[r2SCAN] Cu2CdSiTeS3 (space group Cm, No. 8): Vzz at the Cu nucleus = 1.70 ×10²¹ V/m², ηQ(Cu) = 0.22, Cu quadrupolar coupling constant CQ (absolute value) = 9.03 MHz, highest Cu NQR frequency = 4.55 MHz, Vzz at the Cd nucleus = 6.77 ×10²¹ V/m², ηQ(Cd) = 0.37